Computed values

1. HgO (P3221), Se substituting for O, 1 in 12: LAK computed max. energy gap near E_F 1.635 eV, computed gap between the highest occupied and lowest unoccupied levels 1.635 eV [experimental value: undoped HgO (Pnma): band gap 2.21 eV (300 K)]
2. chalcopyrite CdGeAs2 (I-42d): WC computed max. energy gap near E_F 0.245 eV, computed gap between the highest occupied and lowest unoccupied levels 0.245 eV [experimental value: band gap 0.53 eV (0 K)]